Calculated properties

| Compound | Space group | Case | Functional | Remark | Result |
|---|---|---|---|---|---|
| reaction Rh(EtCp)* + O* → Rh* + cyclo[C(CH2CH3)(O)CHCHCHCH]* on Rh(211) | - | - | r2SCAN+rVV10//rev-vdW-DF2 | this method puts whole depositions too far uphill; the slab's lower magnetic state isn't used | reaction energy (each species adsorbed separately) 1.14 eV |
| amorphous 3:1:1 indium-gallium-zinc oxide | - | O atom (bonded to 2 In, 1 Ga and 1 Zn; 3.92 Å from the defect) at interstitial H (charge +1; as a hydroxyl; nearest metals In at 2.6 Å, In at 2.6 Å, In at 3.0 Å, Ga at 3.2 Å and In at 3.8 Å) | LAK on r2SCAN geometries | such values missed their lab check; a learned potential made the glass | quadrupole coupling C_Q of ¹⁷O 1.69 MHz |
| tetragonal CaCu2Si2 | I4/mmm | - | DFT (r2SCAN) | not checked against measurements | share of the Fermi surface area (open sheets) 90 %; share of the Fermi surface area (closed hole pockets) 9 % |
| a shorted capacitor of tetragonal (P4mm) KNbO3 (001) between Rh(001) electrodes | - | 17 cation planes thick, ending in NbO2, fcc Rh strained to fit the film, abrupt single-domain model | r2SCAN+rVV10 | not checked against measurements | lower principal strain of the electrode to fit the film (positive if tensile) 4.6 %; higher principal strain of the electrode to fit the film (positive if tensile) 4.6 % |